{"formula": "trigonal CaMgVI₆", "sg": "P312, #149", "case": "-1% biaxial strain parallel to (0001)", "xc": "r²SCAN+D3(BJ)", "atomic volume [Å³/atom]": 35.3}
{"formula": "trigonal TaNb₃C₂As₂", "sg": "P3m1, #156", "case": "cell parameters taken from TaNb₃C₂P₂", "xc": "r²SCAN+SOC", "calculated bandgap [eV]": 0.00}